Within PBEsol, Si substituting for Al (site 1 of 2) in Ta2Ru5Al3 in P-1 (1 in 9) is found to have a density of states N(E) averaged over approximately E_F ± 0.4 eV of 0.335 states/eV per atom.